DFT results

CdCsI₃ (R3̄m, No. 166)
functional: r2SCAN+rVV10
remark: the crystal is unstable
energy change ΔE on giving off solid I: 0.97 eV atom⁻¹